Calculated properties

When Ga2InAlSb3As [Pm] is calculated with DFT (PBEsol), the formation energy referenced to the Pm phases of AlInGa2Sb4 and AlInGa2As4 is 29.64 meV/atom.